Computed values

Q: What does TM give for a Pd-on-As substitution (Pd_As) in cubic Cu3AsS4 [P-43m] (1 in 4)?
A: The density of states within about 0.4 eV of the Fermi level is 0.471 states/eV per atom.

Q: What does PET-OMAD-S+D3(BJ) (machine-learned potential) give for trigonal CaMg2PAs [P3m1]?
A: The volume is 21 Å³/atom.